| crystal | space group | functional | elastic stiffness c44 [GPa] | νH | aggregate compressional wave velocity VP [km s⁻¹] | speed of sound (shear waves, polycrystal) [km s⁻¹] | θD from elastic constants [K] |
|---|---|---|---|---|---|---|---|
| rhombohedral KAsTe2 | R3m | PET-MAD-S 1.6+D3(BJ) (machine-learned potential) | 20.58 | 0.277 | 3.396 | 1.885 | 197.8 |